gas-phase dissociative electron attachment e⁻ + SH(OiPr) → SH⁻ + OiPr
functional: r2SCAN-D4//ωB97X-D3(BJ)
remark: not checked against measurements
thermodynamic threshold (T = 0 K): 0.18 eV

gas-phase dissociative electron attachment e⁻ + InEt → In + C2H5⁻
functional: r2SCAN-D4//ωB97X-D3(BJ)
remark: not checked against measurements
thermodynamic threshold (T = 0 K): 2.16 eV